{"compound": "zb-AlN:Zn,Mo with Zn on 12.5% and Mo on 4.17% of cation sites", "system": "fully relaxed, single Al40Zn6Mo2N48 SQS", "method": "r2SCAN", "remark": "not checked against measurements", "energy relative to the wurtzite phase [meV per formula unit]": 27.7}
{"compound": "SF6 on a clean silicon (100) surface, p(2×2) reconstruction with asymmetric (buckled) dimers", "system": "molecular adsorption, coverage 0.85 nm⁻²", "method": "r2SCAN+rVV10", "remark": "at best metastable, as a reacted form is lower in r2SCAN+rVV10", "shortest nonbonded distance from adsorbate F to surface Si [Å]": 3.21, "largest change in S-F bond length on adsorption [Å]": 0.007}
{"compound": "M-phase (P21/c) Hf0.5Zr0.5O2 (010) film with 6 layers of metal ions and vacuum on both sides", "system": "Hf planes alternating with Zr planes, H2O coverage: 1 per 27 Å² cell on each face", "method": "LDA on r2SCAN+rVV10 geometries", "remark": "not checked against measurements; sensitive to the arrangement of H", "magnitude of the difference between its faces' vacuum levels [eV]": 0.22}
{"compound": "the gas-phase ion-pair formation e⁻ + MoCl3(NCMe) → MoCl3⁻ + MeCN⁺ + e⁻", "system": "NCMe: acetonitrile", "method": "B2GP-PLYP-D3(BJ)//ωB97X-D3(BJ)", "remark": "not checked against measurements", "thermochemical threshold energy at 0 K [eV]": 10.49}
{"compound": "amorphous 1:3:6 indium-gallium-zinc oxide", "system": "Ga atom (bonded to 5 O; 3.63 Å from the defect) at interstitial H (charge -1; as a hydroxyl; nearest metals Zn at 2.3 Å, Zn at 2.4 Å, Ga at 2.4 Å, Zn at 2.7 Å and Zn at 2.9 Å)", "method": "HSE06 on r2SCAN geometries", "remark": "such values missed their lab check; a learned potential made the glass; metals trap two of the electrons, and in HSE06 such forms are almost never as stable as charge +1", "quadrupole coupling C_Q of ⁷¹Ga [MHz]": -19.4}
{"compound": "TiB2", "space_group": "P6/mmm, #191", "system": "vacancy-assisted Ag migration, on the Ti sublattice, in a pair with one Ti vacancy", "method": "r2SCAN", "remark": "not checked against measurements; may not be converged with the cell's size", "solute-vacancy binding energy (positive if they attract) [eV]": 0.12}
{"compound": "molecular O2 interstitial defect in amorphous InGaO (In/Ga = 1/2)", "system": "charge -2, as a peroxide ion, with O bonded to Ga at 2.00 Å, Ga at 2.07 Å, and O bonded to Ga at 1.95 Å, Ga at 2.13 Å", "method": "r2SCAN", "remark": "a learned potential made the glass", "O-O bond length [Å]": 1.457, "highest harmonic wavenumber of the defect's atoms, with the host held [cm-1]": 922, "mean Bader charge of that O [e]": -0.71}
{"compound": "aqueous [Zr(C3H6NO2)(OH)3(H2O)]", "system": "distorted octahedral, singlet, ligand bound by 1 amine N and 1 carboxyl O; ligand, in any protonation state: L-alaninate", "method": "ωB97M-V/SMD//B3LYP-D4 with no outer waters", "HOMO energy [eV]": -10.199, "LUMO energy (may be a diffuse state) [eV]": 0.626, "continuum solvation energy [kJ/mol]": -170.9, "dipole moment [D]": 12.47}
{"compound": "the gas-phase reaction SiH3(OiPr) → SiH3 + OiPr", "method": "a collision-limit estimate on PBE0-D3(BJ)", "remark": "not checked against measurements", "log10 of an upper bound on the high-pressure rate constant in s⁻¹ (200 °C)": -29.9, "log10 of an upper bound on the high-pressure rate constant in s⁻¹ (300 °C)": -21.5, "log10 of an upper bound on the high-pressure rate constant in s⁻¹ (400 °C)": -15.6}
{"compound": "bare Mo(110) slab", "system": "reaction MoO2Cl2 → MoO2Cl* + Cl* at a full inhibitor layer of ethanethiol (bound by EtSH → C2H5S* + ½ H2; 5.9 per nm²), in-plane cell area 1.54 nm²", "method": "optB88-vdW//r2SCAN+rVV10", "remark": "not checked against measurements; the top may be a constrained point on the way into the layer", "transition-state energy (relative to the separated reactants) [eV]": -0.06}
{"compound": "amorphous 1:4:1 indium-gallium-zinc oxide", "system": "Ga atom (neighbours O at 1.89, 1.93, 1.98 and 2.18 Å; nearest metal Ga at 2.68 Å; 5.16 Å from the defect) with the most spin in its sphere at an O vacancy holding one H (charge 0; as H on metal; the missing O was bonded to 2 Ga; nearest metals Ga at 1.8 Å, Ga at 2.5 Å, Zn at 2.7 Å, Ga at 2.8 Å and Zn at 3.0 Å)", "method": "HSE06 on r2SCAN geometries", "remark": "not checked against measurements; a learned potential made the glass; this method's Ga and In couplings were 30 to 70% too small in two measured radicals; the isotropic part lacks core polarization; this form is never the stable one in HSE06", "isotropic ⁶⁹Ga hyperfine coupling [MHz]": 2812, "principal ⁶⁹Ga hyperfine value (smallest in size) [MHz]": 2751, "principal ⁶⁹Ga hyperfine value (middle in size) [MHz]": 2754, "principal ⁶⁹Ga hyperfine value (largest in size) [MHz]": 2931}
{"compound": "amorphous SiO2 surface bearing 4.1 OH per square nanometre", "system": "etch step (*O)3Si(OH) + FNO(g) → (*O)3SiF + OH(NO)(g) (FNO replacing OH), Si site with initial Si–O bond lengths of 1.59, 1.61, 1.64 and 1.65 Å, cell area 1.45 nm²", "method": "r2SCAN+rVV10", "remark": "one patch of a glass that a learned potential made; one site of one small amorphous model; the surface is metastable, as it has a lower form", "length of the new Si-F bond in the product [Å]": 1.58}
{"compound": "Al", "space_group": "Fm-3m, #225", "system": "(7 -1 1) surface, non-reconstructed, misoriented from the (100) plane", "method": "RPBE on rescaled PBEsol geometries", "remark": "not checked against measurements", "work function [eV]": 4.2}
{"compound": "bare C54-TiSi2(001)", "system": "C atom (bonded to 3 H and Al, and to Ti of the surface; one of 3 alike) of intact adsorbed AlMe3, coverage 0.64 per nm²", "method": "r2SCAN+rVV10", "remark": "the thin slab distorts; the surface is metastable, as it has a lower form; a bond of the surface opens", "shortest bond length C-H [Å]": 1.09, "longest bond length C-H [Å]": 1.11, "bond length C-Al [Å]": 2.12, "bond length C-Ti (to the surface) [Å]": 2.35, "height above the adsorbate-free surface's top heavy atom [Å]": 2.2}
{"compound": "amorphous In-Ga-Zn oxide (In:Ga:Zn = 1:1:4)", "system": "O atom (neighbours Ga at 1.91 Å (which has 4 O), Zn at 1.93 Å (4 O), Zn at 1.95 Å (4 O), Zn at 2.00 Å (3 O)), defect-free, quenched sample 1, 1 eV broadening, energy scale calibrated to ZnO's measured peak", "method": "r2SCAN with a full core hole", "remark": "such values missed their lab check; a learned potential made the glass", "onset of the O K-edge absorption (where the cross-section reaches 0.25 Mb) [eV]": 532.93, "centroid of the O K-edge absorption (over 528 to 548 eV) [eV]": 538.80, "peak energy of the O K-edge absorption (1st of 3 peaks) [eV]": 534.9, "peak energy of the O K-edge absorption (2nd of 3 peaks) [eV]": 538.6, "peak energy of the O K-edge absorption (3rd of 3 peaks) [eV]": 545.2}
{"compound": "Σ31 (51-60)[0001] symmetric tilt grain boundary in hcp Ru", "method": "LAK + Landauer transport", "remark": "the same calculation in r2SCAN missed its lab check; a lower structure may exist", "specific resistance [fΩ m²]": 0.685, "mean electron reflection probability [%]": 49.7, "Landauer conductance per area [×10¹⁵ S/m²]": 0.7256}
{"compound": "first intermediate in the cleavage of the Ge–Si bond of the SiGe cluster model GeH2(OH)-SiH3 by OH⁻ in water", "system": "3 further explicit waters, etchant at 1 mol/L, associative path; at this point: adduct", "method": "B3LYP-D4/C-PCM", "Ge-Si distance (bond to the leaving group) [Å]": 2.394}
{"compound": "Ge", "space_group": "Fd-3m, #227", "system": "(111)[11-2] shear at a constant hydrostatic pressure of 8 GPa, other stress components relaxed, stress and strain relative to the hydrostatic state", "method": "r2SCAN", "shortest Ge-Ge distance (among the unstrained crystal's neighbours, at the highest stress) [Å]": 2.38, "longest Ge-Ge distance (among the unstrained crystal's neighbours, at the highest stress) [Å]": 2.42}
{"compound": "polycrystalline L12 Al3Sc interconnect line with no liner", "system": "aspect ratio of 2, T = 295 K, totally diffuse walls, grain length matching line width", "method": "r2SCAN + a Boltzmann-Landauer line model", "remark": "not checked against measurements; some of the line model's inputs missed their lab checks; the grain boundaries' resistance may depend on the cell", "resistivity added by grain-boundary scattering (10 nm wide trench) [μΩ cm]": 18.6, "resistivity added by grain-boundary scattering (20 nm wide trench) [μΩ cm]": 9.30}
{"compound": "polar orthorhombic (Pca21) Hf0.5Zr0.5O2 with Si on 6.25% of the cation sites", "system": "fully relaxed, single Hf15Zr15Si2O64 SQS", "method": "HSE06 on r2SCAN+rVV10 geometries", "remark": "not checked against measurements", "computed band gap (counting any defect levels) [eV]": 5.6}
{"compound": "periodic (110) heterostructure of rutile-structured TiO2 and GeO2", "system": "2 and 1 cation planes in turn, stress-free, space group Cmmm, the ideal rutile cell's axes a ≤ b, single domain at 0 K and fixed strain", "method": "LDA", "remark": "the same calculation in r2SCAN+rVV10 missed its lab check; undoped rutile TiO2 comes out much too soft", "lowest principal static permittivity": 37.1, "middle principal static permittivity": 69.5, "highest principal static permittivity": 168}
{"compound": "pair of neutral Na and La atoms in vacuum", "system": "lowest electronic state found, unrestricted calculation", "method": "scalar-relativistic Hartree-Fock", "remark": "unlike r2SCAN's", "net number of unpaired spins (0.5 Å apart)": 4, "net number of unpaired spins (1.4 Å apart)": 4, "net number of unpaired spins (1.5 Å apart)": 4, "net number of unpaired spins (1.6 Å apart)": 4, "net number of unpaired spins (1.8 Å apart)": 4}
{"compound": "decomposition of surface-bound SiFI3 to SiI3* and F* on Ru/Si-terminated CsCl-type RuSi (110)", "method": "optB88-vdW//rev-vdW-DF2", "remark": "not checked against measurements", "reaction energy (each species adsorbed separately) [eV]": -1.04}
{"compound": "SiMe3F adsorbed on hydroxylated monoclinic HfO2(-111), with 2.3 terminal OH and 2.3 bridging OH per nm²", "system": "coverage 0.76 per nm², reacted: split into SiC3H9 (on O) and F (on Hf), 1 Si-F bond opened", "method": "HSE06-D3//r2SCAN+rVV10", "remark": "not checked against measurements; other products may be lower", "reactive adsorption energy from the gas (negative if exothermic) [eV]": -1.57}